| Compound | Symmetry | Case | Method | Remark | Isotropic ¹⁸³W hyperfine coupling a [MHz] |
|---|---|---|---|---|---|
| zinc-blende SiGe | F-43m, No. 216 | Si-site W (WSi), an ordered alloy, charge 0, spin 1, about Td symmetry, nucleus: W with 4 Ge at 2.48 to 2.49 Å, part of the defect and with the most spin | HSE06 | transition-metal guests' couplings missed their lab check; much of the isotropic part may be the PAW potential's error; the PAW potential made test molecules' isotropic parts too large; the orbital term is left out, and may be large; the isotropic part lacks core polarization; in a test radical the isotropic part was over 25% off the all-electron value | -44.7 |